Simulation summary

With PET-OMAD-S (machine-learned potential), we obtain for Ba3Pd6P3SbAs2 (Cm) a formation energy per atom of -0.8 eV/atom.
Calculations on Al2 C3 Hf5 (R3̄m) with vdW-DF (remark: doubtful: it includes the strain energy of another functional's geometry) yield a formation energy per atom of -0.8 eV/atom.
With SCAN, we obtain for alpha-GaF₃ (remark: doubtful: it includes the strain energy of another functional's geometry) a formation energy per atom of -2.8 eV/atom. In experiments on GaF3 (R-3c), the formation enthalpy is -1174.9 kJ/mol (298 K).
With LAK, we obtain for Al1 As1 Ga2 Sb2 (Imm2) (remark: doubtful: it includes the strain energy of another functional's geometry) a formation energy per atom of -0.3 eV/atom.